r2SCAN+rVV10 predicts that As1 Br2 Cl4 Cs2 Na1 [I4/mmm, No. 139] has a computed energy band gap of 3.06 eV.
r²SCAN predicts that Cs4BeAs2 [R-3m] has a hole effective mass (harmonic mean over directions) of 1.294 m_e.